First-principles data

Q: What does r2SCAN+rVV10 give for NaUCl₆ (No. 163)?
A: The ρ is 3.40 g cm⁻³, the E_compound − E_competing phases is -34 meV/atom and the cohesive energy (E_coh) is 3.93 eV per atom.